Calculated properties

According to rev-vdW-DF2, decomposition of adsorbed CH$_{3}$CHC(O)CHCCHCHC to adsorbed CH$_{3}$CHC(O)CHC and adsorbed CHCHC on the Ru(0001) surface has a C–C distance at the transition state (breaking bond) of 2.00 Å, a transition-state imaginary-mode wavenumber with immobile slab atoms, sign dropped of 410 cm⁻¹, a q$_{Bader}$(ads) at the TS of -1.55 e and a zero-point energy correction to the forward activation energy of -0.06 eV.
According to rev-vdW-DF2, atomic aluminum adsorbed as a layer on Co(0001) (slab cell with a surface area of 0.85 nm²) (remark: not checked against measurements) has a mean formation energy per adsorbate at 1.2 per nm², against Al(s) of -0.34 eV, a mean formation energy per adsorbate at 9.4 per nm², against Al(s) of -0.75 eV, a mean formation energy per adsorbate at 11.8 per nm², against Al(s) of -0.74 eV, a mean formation energy per adsorbate at 14.1 per nm², against Al(s) of -0.73 eV, a mean formation energy per adsorbate at 15.3 per nm², against Al(s) of -0.69 eV and a mean formation energy per adsorbate at 18.8 per nm², against Al(s) of -0.33 eV.
At the a collision-limit estimate on ωB97M(2)//PBE0-D3(BJ) level, the gas-phase reaction Pt(CO)3(NH3) → Pt(CO)2(NH3) + CO (remark: not checked against measurements; at the collision or kT/h limit) shows an upper limit of log10 k∞ (k∞ in s⁻¹) at 400 °C of 13.1.
According to r2SCAN, an O atom (bonded to 2 Ga and 1 Zn; 3.53 Å from the defect) at an O vacancy (charge 0; the missing O was bonded to 1 In and 3 Zn; nearest metals In at 1.4 Å, Zn at 1.7 Å, Zn at 2.1 Å, Zn at 2.4 Å and Ga at 3.7 Å) in amorphous InGaZnO$_{4}$ quenched at 270 K/ps (remark: not checked against measurements; a learned potential made the glass; with the core hole its sign may differ) has an O 1s XPS binding energy shift (initial-state approximation) referenced to the mean of all O sites in the defect-free film of 0.56 eV and a ΔE$_{B}$(O 1s, initial state) with respect to the same site in the defect-free cell of 0.34 eV.